tetragonal (P42/nmc) Hf0.5Zr0.5O2 with Si on 6.25% of the cation sites and uncompensated vacancies on 1.56% of the O sites, stress-free, one quasi-random Hf15Zr15Si2O63 cell by HSE06 on r²SCAN+rVV10 geometries (remark: the same calculation in r2SCAN+rVV10 missed its lab check; the tetragonal cell is distorted, and is tetragonal only on average) -> total energy relative to the ferroelectric orthorhombic phase (Pca21) -12.5 meV per formula unit
P42/nmc tetragonal ZrO2 containing 9.38% yttrium and 9.38% vanadium on the metal sites, unstressed, disorder represented by a single Zr26Y3V3O64 quasirandom cell by PBEsol (remark: the same calculation in r2SCAN+rVV10 missed its lab check; the polar phase is strongly distorted) -> total energy relative to the ferroelectric orthorhombic phase (Pca21) -39.2 meV per formula unit
Se-for-anion substituted P42/nmc ZrO2, 3.12% of the anion sites, unstrained Zr32O62Se2 supercell by LDA (remark: the same calculation in r2SCAN+rVV10 missed its lab check; the tetragonal cell is distorted, and is tetragonal only on average) -> total energy relative to the ferroelectric orthorhombic phase (Pca21) 21.8 meV per formula unit
monoclinic (P21/c) Hf0.5Zr0.5O2 with La on 3.12% and Gd on 3.12% of cation sites and compensating vacancies on 1.56% of O sites, unstressed, disorder represented by a single Hf15Zr15LaGdO63 quasirandom cell by PBEsol (remark: not checked against measurements) -> total energy relative to the ferroelectric orthorhombic phase (Pca21) -35.8 meV per formula unit
antipolar orthorhombic (Pbca) ZrO2 with Al on 6.25% of the cation sites and W on 3.12% of the cation sites, stress-free, one quasi-random Zr29Al2WO64 cell by LDA (remark: not checked against measurements) -> total energy relative to the ferroelectric orthorhombic phase (Pca21) 0.1 meV per formula unit
antipolar Pbca ZrO2:Al (Al on 6.25% of cation sites, compensating O vacancies on 1.56% of O sites), adjacent cation planes normal to c of the polar phase filled with dopant in turn, unstrained Zr30Al2O63 supercell by r²SCAN+rVV10 (remark: not checked against measurements) -> total energy relative to the ferroelectric orthorhombic phase (Pca21) 1.9 meV per formula unit
La-W co-doped m-Hf0.5Zr0.5O2 (P21/c), 6.25 cat% La and 3.12 cat% W, unstressed, disorder represented by a single Zr15Hf14La2WO64 quasirandom cell by HSE06 on r²SCAN+rVV10 geometries (remark: not checked against measurements) -> total energy relative to the ferroelectric orthorhombic phase (Pca21) -43.0 meV per formula unit
co-substituted antipolar Pbca-Hf0.5Zr0.5O2 with Al at a cation fraction of 6.25% and F at an anion fraction of 3.12%, unstressed, disorder represented by a single Hf15Zr15Al2O62F2 quasirandom cell by HSE06 on r²SCAN+rVV10 geometries (remark: not checked against measurements) -> total energy relative to the ferroelectric orthorhombic phase (Pca21) 10.3 meV per formula unit
co-substituted antipolar Pbca-ZrO2 with Y at a cation fraction of 3.12% and Cl at an anion fraction of 1.56%, unstressed, disorder represented by a single Zr31YO63Cl quasirandom cell by r²SCAN+rVV10 (remark: not checked against measurements) -> total energy relative to the ferroelectric orthorhombic phase (Pca21) -15.8 meV per formula unit
non-polar orthorhombic (Pbcn) HfO2 with Sc on 6.25% of the cation sites and V on 6.25% of the cation sites, stress-free, one quasi-random Hf28Sc2V2O64 cell by LDA (remark: not checked against measurements) -> total energy relative to the ferroelectric orthorhombic phase (Pca21) 80.4 meV per formula unit
(La,Gd):Hf0.5Zr0.5O2, tetragonal P42/nmc, 6.25% La plus 6.25% Gd cation-site substitution with compensating vacancies on 3.12% of O sites, unstressed, disorder represented by a single Hf14Zr14La2Gd2O62 quasirandom cell by PBEsol (remark: the same calculation in r2SCAN+rVV10 missed its lab check) -> total energy relative to the ferroelectric orthorhombic phase (Pca21) -18.4 meV per formula unit
HfO2 in the tetragonal P42/nmc structure with Pr replacing 6.25% of the cations, charge-balanced by vacancies on 1.56% of the O sites, unstressed, disorder represented by a single Hf30Pr2O63 quasirandom cell by PBEsol (remark: the same calculation in r2SCAN+rVV10 missed its lab check; the tetragonal cell is distorted, and is tetragonal only on average) -> total energy relative to the ferroelectric orthorhombic phase (Pca21) 28.4 meV per formula unit
Pbcn-phase Hf0.5Zr0.5O2 with Ge and Ti substituting 3.12% and 3.12% of the cations, respectively, unstressed, disorder represented by a single Hf15Zr15GeTiO64 quasirandom cell by PBEsol (remark: not checked against measurements) -> total energy relative to the ferroelectric orthorhombic phase (Pca21) 55.7 meV per formula unit
Sc-V co-doped m-HfO2 (P21/c), 9.38 cat% Sc and 9.38 cat% V, unstressed, disorder represented by a single Hf26Sc3V3O64 quasirandom cell by HSE06 on r²SCAN+rVV10 geometries (remark: not checked against measurements) -> total energy relative to the ferroelectric orthorhombic phase (Pca21) -54.6 meV per formula unit
Pbcn-phase Hf0.5Zr0.5O2 with Ba and W substituting 6.25% and 6.25% of the cations, respectively, unstressed, disorder represented by a single Hf14Zr14Ba2W2O64 quasirandom cell by r²SCAN (remark: not checked against measurements) -> total energy relative to the ferroelectric orthorhombic phase (Pca21) -4.3 meV per formula unit
Pbcn-phase HfO2 with Sr and Mo substituting 6.25% and 6.25% of the cations, respectively, unstressed, disorder represented by a single Hf28Sr2Mo2O64 quasirandom cell by PBEsol (remark: not checked against measurements) -> total energy relative to the ferroelectric orthorhombic phase (Pca21) 32.8 meV per formula unit
Si-Ce co-doped m-HfO2 (P21/c), 6.25 cat% Si and 6.25 cat% Ce, unstressed, disorder represented by a single Hf28Si2Ce2O64 quasirandom cell by HSE06 on r²SCAN+rVV10 geometries (remark: not checked against measurements) -> total energy relative to the ferroelectric orthorhombic phase (Pca21) -61.3 meV per formula unit
non-polar orthorhombic (Pbcn) Hf0.5Zr0.5O2 with Sr on 3.12% of the cation sites and Ta on 6.25% of the cation sites, stress-free, one quasi-random Zr15Hf14Ta2SrO64 cell by PBEsol (remark: not checked against measurements) -> total energy relative to the ferroelectric orthorhombic phase (Pca21) 77.2 meV per formula unit
Pbcn-phase HfO2 with Ca and Ta substituting 3.12% and 6.25% of the cations, respectively, unstressed, disorder represented by a single Hf29Ta2CaO64 quasirandom cell by HSE06 on r²SCAN+rVV10 geometries (remark: not checked against measurements) -> total energy relative to the ferroelectric orthorhombic phase (Pca21) -8.4 meV per formula unit
antipolar orthorhombic (Pbca) ZrO2 with Ge on 3.12% of the cation sites and Sn on 3.12% of the cation sites, stress-free, one quasi-random Zr30GeSnO64 cell by PBEsol (remark: not checked against measurements) -> total energy relative to the ferroelectric orthorhombic phase (Pca21) 3.1 meV per formula unit
P42/nmc-phase ZrO2 whose cation sites are 3.12% La and whose anion sites are 1.56% Cl, unstressed, disorder represented by a single Zr31LaO63Cl quasirandom cell by HSE06 on r²SCAN+rVV10 geometries (remark: the same calculation in r2SCAN+rVV10 missed its lab check) -> total energy relative to the ferroelectric orthorhombic phase (Pca21) 37.3 meV per formula unit
Sr-Nb co-doped m-HfO2 (P21/c), 6.25 cat% Sr and 12.5 cat% Nb, unstressed, disorder represented by a single Hf26Nb4Sr2O64 quasirandom cell by LDA (remark: not checked against measurements) -> total energy relative to the ferroelectric orthorhombic phase (Pca21) -59.7 meV per formula unit